Computed values

VMo2Si3C6 [P3m1] was studied in PET-OMat-S (machine-learned potential), where its Voigt–Reuss–Hill shear modulus equals 72.11 GPa, its modulus of elasticity (Hill average) equals 193.1 GPa, its elastic modulus C11 equals 303.5 GPa, its elastic modulus C12 equals 125.2 GPa, its elastic modulus C13 equals 138.1 GPa and its elastic modulus C33 equals 410.6 GPa.
NpSbTe [P4/nmm] was studied in PET-OMat-S (machine-learned potential), where its Voigt–Reuss–Hill shear modulus equals 34.37 GPa, its modulus of elasticity (Hill average) equals 85.86 GPa, its elastic modulus C11 equals 98.08 GPa, its elastic modulus C12 equals 61.17 GPa, its elastic modulus C13 equals 28.28 GPa and its elastic modulus C33 equals 89.45 GPa.
Ba3CaGe2O8 [P-3m1] was studied in MACE-MPA-0 (machine-learned potential), where its Voigt–Reuss–Hill shear modulus equals 36.33 GPa, its modulus of elasticity (Hill average) equals 93.11 GPa, its elastic modulus C11 equals 113.7 GPa, its elastic modulus C12 equals 47.95 GPa, its elastic modulus C13 equals 39.67 GPa and its elastic modulus C33 equals 162.2 GPa.
Within PET-MAD-S 1.6 (machine-learned potential), Mg6S2Se3Te [Pm] is found to have a Voigt–Reuss–Hill shear modulus of 18.01 GPa, a modulus of elasticity (Hill average) of 48.03 GPa, a VRH Poisson's ratio of 0.334, a longitudinal wave speed cL in a polycrystal of 4.874 km/s, a shear sound speed (polycrystalline) of 2.435 km/s and a Debye characteristic temperature from elastic data of 273.9 K.
AgInSiSe4 [I-4] was studied in PET-OMAD-S (machine-learned potential), where its Voigt–Reuss–Hill shear modulus equals 19.74 GPa, its modulus of elasticity (Hill average) equals 49.68 GPa, its elastic modulus C11 equals 51.23 GPa, its elastic modulus C12 equals 28.04 GPa, its elastic modulus C13 equals 25.04 GPa and its elastic modulus C33 equals 49.57 GPa.
Within GFN1-xTB (tight binding), Ag8Zr [I4/mmm] is found to have a Voigt–Reuss–Hill shear modulus of 21.98 GPa, a modulus of elasticity (Hill average) of 61.49 GPa, an elastic modulus C11 of 132.3 GPa, an elastic modulus C12 of 77.17 GPa, an elastic modulus C13 of 92.97 GPa and an elastic modulus C33 of 122.4 GPa.
Within SevenNet-l3i5 (machine-learned potential), ScBi2O4Cl [P4/mmm] is found to have a Voigt–Reuss–Hill shear modulus of 34.21 GPa, a modulus of elasticity (Hill average) of 89.10 GPa, an elastic modulus C11 of 171.2 GPa, an elastic modulus C12 of 100.1 GPa, an elastic modulus C13 of 33.78 GPa and an elastic modulus C33 of 80.53 GPa.
Within GGA-PBEsol, MgCuAlTe3 [Cm] is found to have a Voigt–Reuss–Hill shear modulus of 18.44 GPa, a modulus of elasticity (Hill average) of 49.12 GPa, a VRH Poisson's ratio of 0.332, a longitudinal wave speed cL in a polycrystal of 3.921 km/s and a shear sound speed (polycrystalline) of 1.968 km/s.